tetragonal ordered Li$_{2}$S$_{0.5}$Se$_{0.5}$(101) (P4/mmm, No. 123), 10.0 Å film
functional: DFT-LDA
remark: doubtful: it includes the strain energy of another functional's geometry
surface energy: 0.41 J/m2